With r2SCAN+rVV10 on rev-vdW-DF2 geometries, we obtain for an ordered monolayer of the thiol C11H22S (R-SH → RS* + ½ H2, R = undec-10-enyl) on clean TiN(100) (3.2 molecules per nm², 2 per cell) (remark: not checked against measurements) a reaction energy per molecule (from the uncoated surface and the gas, negative if favourable) of -2.18 eV and a work function of the uncoated surface of 2.79 eV. Calculations on Mo_{In}–N_{O} in bixbyite indium oxide (in its lowest form at each charge) with DFT-r2SCAN (remark: not checked against measurements) yield a relaxation volume (charge +2, Fermi level at the valence band top) of -1.2 Å³, a relaxation volume (charge +2, Fermi level at the conduction band bottom) of 9.6 Å³, a slope of the formation energy with tensile biaxial strain in the (001) plane (charge +2, Fermi level at the valence band top, minimum over orientations) of -4 meV/%, a slope of the formation energy with tensile biaxial strain in the (001) plane (charge +2, Fermi level at the valence band top, maximum over orientations) of 23 meV/%, a slope of the formation energy with tensile strain under uniaxial stress along [110] (charge +2, Fermi level at the valence band top, minimum over orientations) of -28 meV/% and a slope of the formation energy with tensile strain under uniaxial stress along [110] (charge +2, Fermi level at the valence band top, maximum over orientations) of 26 meV/%. With BEEF-vdW on rev-vdW-DF2 geometries, we obtain for an ordered monolayer of the phosphonic acid C11H23O3P (R-PO(OH)2 → RPO3H* + H*, R = undec-10-enyl, H* on a surface anion) on clean GaN(10-10) (remark: this kind of calculation missed its lab check; at one density or more, protons moved, so the layer isn't quite the equation's product) a packing density with the lowest energy per molecule (out of 2.43, 3.04 and 4.06) of 3.04 molecules/nm². Calculations on a Zn atom (with a share of the trapped electrons; neighbours O at 1.92, 2.01 and 2.01 Å; nearest metal In at 2.52 Å; 1.91 Å from the defect) at an O vacancy with one H 3.5 Å away (charge -1; as H on metal; the missing O was bonded to 1 In and 3 Zn; the metals nearest to the vacant site are In at 1.6 Å, Zn at 1.9 Å, Zn at 2.6 Å, Zn at 2.6 Å and Zn at 3.0 Å) in amorphous In-Zn oxide (In:Zn = 1:5) with DFT-r2SCAN (remark: not checked against measurements; a learned potential made the glass; metals trap two of the electrons, and in HSE06 such forms are almost never as stable as charge +1; includes a lasting rearrangement of the glass; without the cell's charged background, about 0.2 eV higher per unit of positive charge; with the core hole its sign may differ) yield an initial-state Zn 1s binding-energy shift (relative to its element's mean in the defect-free film) of 0.94 eV and an initial-state Zn 1s binding-energy shift (relative to the same atom without the defect) of 0.76 eV. Calculations on an ordered monolayer of the alkene C10H20 (C-H* + R-CH=CH2 → C-CH2CH2R*, R = octyl) on H-capped diamond(111), each top C atom bonded to exactly one H (3.65 molecules per nm², 1 per cell) with rev-vdW-DF2 (remark: this kind of calculation missed its lab check) yield a monolayer thickness (from the uncoated surface's top atom to the molecules', not counting H) of 9.4 Å. With r2SCAN-D4//ωB97X-D3(BJ), we obtain for the gas-phase dissociative ionization e⁻ + HfCl3(hmds) → HfCl2(hmds) + Cl⁺ + 2 e⁻ (hmds: bis(trimethylsilyl)amido) (remark: not checked against measurements) a thermochemical threshold energy at 0 K of 18.25 eV. Calculations on Ge(GeH3)(OH)2-GeH3 (Ge cluster model), second transition state of Ge-Ge bond cleavage by HF2⁻ in aqueous solution (2 further explicit waters, etchant at 1 mol/L, direct path with no adduct; at this point: 3 H transfers) with B3LYP-D4/C-PCM yield a Ge-Ge distance (bond to the leaving group) of 4.112 Å and a magnitude of the imaginary frequency of 1409 cm-1. With non-spin-polarized r2SCAN+rVV10//rev-vdW-DF2, we obtain for the reaction SiBrN(CH3)2* → SiN(CH3)2* + Br* on tetragonal MoSi2(110) (remark: the same calculation in rev-vdW-DF2 missed its lab check; these minima needn't be the lowest) a forward barrier from the local minimum just before the transition state of 0.009 eV and a reverse barrier from the local minimum just after the transition state of 0.345 eV. Calculations on near-interfacial V_O defect containing 2 added F atoms, m-HfO2(001) on a-SiO2 (0.2 Å into the monoclinic HfO2 from interface 1) with DFT-HSE06 (remark: one site in one model; the defect moves or rebonds away from this site; includes a wider rearrangement of the stack; not checked against measurements) yield a binding energy (positive if bound) relative to 2 separate atoms of interstitial F 4.7 Å into the amorphous SiO2 (Fermi level at the VBM of monoclinic HfO2) of 3.28 eV. Calculations on Cu_{Zn}–S_{O} in B4 zinc oxide (in its lowest form at each charge) with DD-r2SCAN (remark: not checked against measurements) yield a lowest principal value of the elastic dipole (positive if it expands the crystal) (charge +1, Fermi level at the valence band top) of 10.1 eV, a middle principal value of the elastic dipole (positive if it expands the crystal) (charge +1, Fermi level at the valence band top) of 11.3 eV and a highest principal value of the elastic dipole (positive if it expands the crystal) (charge +1, Fermi level at the valence band top) of 15.0 eV. With RPBE on r2SCAN geometries, we obtain for the Cr_{Ta} defect in tantalum hemicarbide (Ta2C) (P-3m1) (rich limits set by the pure elements or spontaneous vacancies, ignoring other compounds) (remark: not checked against measurements) a solution energy (Ta-rich, Cr from bulk Cr) of 1.44 eV and a solution energy (C-rich, Cr from bulk Cr) of 0.45 eV. With r2SCAN+rVV10//rev-vdW-DF2, we obtain for CH2NH adsorbate on D0₂₃-type ZrAl3(110), Al termination (remark: the same calculation in rev-vdW-DF2 missed its lab check on binding energies) a harmonic free energy of adsorption at 10 Pa (200 °C) of -0.58 eV, a harmonic free energy of adsorption at 10 Pa (300 °C) of -0.31 eV and a harmonic free energy of adsorption at 10 Pa (400 °C) of -0.04 eV. Calculations on a Ga atom (with a share of the trapped electrons; neighbours O at 1.90, 1.93 and 1.95 Å; nearest metal In at 2.60 Å; 1.97 Å from the defect) at an O vacancy holding one H (charge -1; as H on metal; the missing O was bonded to 1 In, 2 Ga and 1 Zn; nearest metals In at 1.6 Å, Ga at 2.0 Å, Ga at 2.1 Å, Zn at 2.7 Å and Ga at 3.5 Å) in amorphous In-Ga-Zn oxide (In:Ga:Zn = 2:3:1) with r2SCAN ΔSCF (remark: not checked against measurements; a learned potential made the glass; it may ionize in a larger cell; metals trap two of the electrons, and in HSE06 such forms are almost never as stable as charge +1; without the cell's charged background, about 0.2 eV higher per unit of positive charge) yield a core-level Ga 2p binding-energy shift (relative to its element's mean in the defect-free film) of -0.95 eV. Calculations on the aqueous deprotonation reaction [Bi(C2H6O7P2)(H2O)6]⁺ → [Bi(C2H5O7P2)(H2O)4] + H⁺ + 2 H2O (ligand, in any protonation state: 1-hydroxyethane-1,1-diphosphonate) with ωB97M-V/SMD//B3LYP-D4 with no outer waters and a literature proton hydration energy (remark: this method missed its lab check; the method's mean absolute error on like measurements is 4.1 log units) yield a pKa at 25 °C of -2.1 and a standard Gibbs energy of reaction at 25 °C of -11.8 kJ/mol. With rev-vdW-DF2, we obtain for interstitial O beneath the Si-terminated (011) surface of MnP-type RhSi (axes b < a < c, the most weakly bound atom of an adsorbed layer of 10.1 O atoms/nm² (8 per cell), with the others left on the surface, most stable site 2.15 to 4.3 Å deep) (remark: the layer reconstructs the surface, and other reconstructions may be lower; a whole plane shifted sideways, so it may depend on the slab's size) a height of O above the clean surface's top atoms of -3.93 Å, a distance from O to the nearest Si of 1.70 Å, a distance from O to the nearest other O of the layer of 5.29 Å and a Bader charge of O of -1.54 e. Calculations on the As_{i} defect in rhombohedral bismuth selenide (R-3m) with DD-RSH-CAM (remark: a lower state may be missing; spin-orbit coupling matters here, and is left out; a charge may not be stable; this method missed its lab check) yield a transition level above valence band (+3/-1) of 0.71 eV and a transition level below conduction band (+3/-1) of 0.04 eV. Calculations on the HfSi(210) surface reaction SiHI3* → SiHI2* + I* (Si-terminated slab, cell edges b < c < a) with rev-vdW-DF2 (remark: this method missed its lab check; an adsorbate has partly split; it probably has a faster way to split; further bonds break past the saddle) yield an activation barrier from the adsorbed reactant of 0.09 eV. With LAK ΔSCF on r2SCAN geometries, we obtain for a Zn atom (neighbours O at 1.88, 1.93, 2.07 and 2.08 Å; nearest metal Ga at 2.85 Å; 2.22 Å from the defect) at an O vacancy (charge +2; the missing O was bonded to 1 In, 2 Ga and 1 Zn; nearest metals Ga at 1.9 Å, Zn at 2.2 Å, In at 2.3 Å, Ga at 2.4 Å and Ga at 3.5 Å) in amorphous oxide with a metal composition of In:Ga:Zn = 1:4:1 (remark: not checked against measurements; a learned potential made the glass; includes a lasting rearrangement of the glass; without the cell's charged background, about 0.2 eV higher per unit of positive charge) a core-level Zn 2p binding-energy shift (relative to its element's mean in the defect-free film) of 0.17 eV. With HSE06 ΔSCF on r2SCAN+rVV10 geometries, we obtain for a Si atom (in a molecule with no bond to the surface; bonded to O and 3 C) of intact adsorbed SiMe3(OMe) on hydroxylated α-Al2O3(0001), with 15.3 bridging OH per nm² (coverage 0.73 per nm²) (remark: its lab check passed, but had no case like this) a core-level Si 2p3/2 binding energy (from the vacuum level of the adsorbate-free surface, calibrated to one measured line) of 105.79 eV. Calculations on SiH3SiH2SiH2 adsorbed on Si-terminated Mo3Si(110) precovered with 8.9 Si per nm² (1.35 nm² cell) with RPBE//rev-vdW-DF2 (remark: the same calculation in rev-vdW-DF2 missed its lab check on clean surfaces) yield a formation energy (against SiH4(g) and H2(g)) of 0.22 eV. With HSE06 ΔSCF on r2SCAN geometries, we obtain for Nb on Zr's site next to Y on Zr's site in monoclinic ZrO2 (P21/c) (charge 0, atom: Nb with 7 O at 1.89 to 2.27 Å, part of the defect) (remark: such values missed their lab check, which had only other elements) a core-level Nb 3d binding-energy shift (relative to Nb on Zr's site at charge +1) of -0.27 eV. With ωB97M-V/SMD//B3LYP-D4, we obtain for H3PO4-mediated Ga–N bond scission in the GaN model cluster Ga(NH2)2(NH3)-NHGa(NH2)2(NH3) in water (3 further explicit waters, etchant at 1 mol/L, a path on which the metal first binds the new group) (remark: this method missed its lab check; the change with temperature is unreliable; the metal has fewer neighbors than in many solids, so may react far more easily than its film; the metal may hold too few waters; ωB97M-V's barriers on metals are below measured ones; forms with a further bridge, which can be much lower, were left out) a Gibbs energy barrier at 80 °C (largest rise from the reactants or any minimum reached first) of 42.0 kJ/mol, a log10 of the Eyring rate per bond in s⁻¹ (80 °C, 1 mol/L of etchant) of 6.6, a Gibbs energy barrier at 160 °C (largest rise from the reactants or any minimum reached first) of 42.2 kJ/mol and a log10 of the Eyring rate per bond in s⁻¹ (160 °C, 1 mol/L of etchant) of 7.9. Calculations on a rearranged form of fluorinated hexagonal La2O3(0001), with F, after adsorbing 3.3 HF per nm² (1.20 nm² cell) with r2SCAN+rVV10 (remark: a rebuilt layer, which a real surface needn't reach; from a provisional projection) yield a mean ICOHP of the intact back bonds to F, O before the modification (surface La bonded to 1 F of the added atoms) of -3.09 eV and a mean ICOHP of the intact back bonds to F, O after the modification (surface La bonded to 1 F of the added atoms) of -2.99 eV. Calculations on Os migration by the vacancy mechanism in RuTi (Pm-3m) (on Ti's site, paired with a vacancy of Ti) with DFT-r2SCAN (remark: not checked against measurements; an upper bound; activation energies built on it missed their lab check) yield a migration barrier (in all three dimensions) of 2.96 eV and a top of the highest hop in which the guest moves (above the lowest guest-vacancy pair) of 2.19 eV.